Calculated properties

Q: What does DFT-PBEsol give for TlCdInBr6 in P312?
A: The mean electron mass is 0.84 electron masses.

Task: estimate the mTASK result for SrCaZnN<sub>2</sub> in No. 107.
Answer: mean electron mass 1.29 electron masses

Q: What does r2SCAN+D4 give for AgAlTeSe in No. 24?
A: The mean electron mass is 0.16 electron masses.

Task: estimate the DFT (LDA) result for NaSnF<sub>2</sub>Br in No. 11.
Answer: mean electron mass 0.73 electron masses

Task: estimate the HISS result for ZnPS<sub>3</sub> in No. 2.
Answer: mean electron mass 0.69 electron masses

Task: estimate the DFT-r2SCAN result for MgCdZnTe<sub>3</sub> in No. 44.
Answer: mean electron mass 0.14 electron masses

Q: What does TM give for CdSbO<sub>3</sub> in No. 146?
A: The mean electron mass is 1.12 electron masses.

Task: estimate the DFT-r2SCAN result for Pb5SnSe4S2 in P2/m (remark: doubtful).
Answer: mean electron mass 0.15 electron masses